DFT results

[PBEsol] GaAl4P5 (I-4), biaxially strained by -0.5% in the (110) plane: atomic volume = 20.3 Å³/atom
[WC] Mg3ZnO4 (Pmm2), biaxially strained by +1.5% in the (001) plane: atomic volume = 11.4 Å³/atom